Computed values

Li₂SnTe₄Zn (I4̄) | r²SCAN+rVV10 | density: 4.75 g/cm³ | energy above competing phases: 2 meV/atom | cohesive energy: 2.95 eV/atom
scheelite-type yttrium arsenate | r²SCAN | density: 5.41 g/cm³ | energy above competing phases: 7 meV/atom | cohesive energy: 5.67 eV/atom [expt.: YAsO4 (chernovite, I41/amd): density 4.866 g/cm³ (single crystal, calculated from X-ray cell)]